First-principles data

| crystal | symmetry | method | softest optical mode frequency at q = 0 (negative if unstable) [1/cm] |
|---|---|---|---|
| trigonal Ga8N4As3Sb | P3m1 | PET-OMAD-S (machine-learned potential) | 24.63 |
| CaCo2Sn2 | I4/mmm | PBEsol | 82.54 |